{"formula": "CsIBr2 (cesium dibromoiodide)", "sg": "R-3m", "case": "(11-20)-oriented surface, thickness t = 12.8 Å", "xc": "MACE-MPA-0 (machine-learned potential)", "specific surface energy [J/m^2]": 0.1}
{"formula": "PtNi3Al4", "sg": "I4/mmm", "case": "V_Al^{×} center (next to 6 Al, 6 Ni and 2 Pt), 32-atom simulation cell", "xc": "TASK", "electronic DOS in a window of about ±0.4 eV centered on the Fermi energy [states/eV per atom]": 0.409}
{"formula": "Nb7WCo16", "sg": "P-43m", "xc": "r2SCAN+rVV10", "remark": "doubtful: it includes the strain energy of another functional's geometry", "ΔE_f [eV per atom]": 0.0}
{"formula": "RbAlO2 (rubidium aluminate)", "sg": "I-42d", "case": "(110)-oriented surface, thickness t = 7.9 Å", "xc": "DFT-PBEsol", "specific surface energy [J/m^2]": 1.2}
{"formula": "YAg2Si2", "sg": "I4/mmm", "xc": "DFT-r2SCAN", "lattice constant a [angstrom]": 4.134, "lattice parameter c [angstrom]": 10.75}
{"formula": "Mg2Co2Ge", "sg": "C2/m", "case": "As substituting for Ge, 1 in 6", "xc": "MS-PBEl", "electronic DOS in a window of about ±0.4 eV centered on the Fermi energy [states/eV per atom]": 0.576, "spin polarisation near the Fermi level [%]": -4.68}
{"formula": "SbAsTe3", "sg": "Pnma", "xc": "r2SCAN+D3(BJ)", "lattice constant a [angstrom]": 10.24, "unit-cell edge length b [angstrom]": 4.131, "lattice parameter c [angstrom]": 14.87}
{"formula": "SrPb4Se5", "sg": "Immm", "case": "(010)-oriented surface, thickness t = 12.2 Å", "xc": "HSEsol", "CBM depth below vacuum [eV]": 3.1}